PBE+D4 run on In3GaAs4 (P3m1) (remark: doubtful: it includes the strain energy of another functional's geometry) finished: alloy formation enthalpy from the P63mc parent compounds InAs and GaAs = 23.63 meV/atom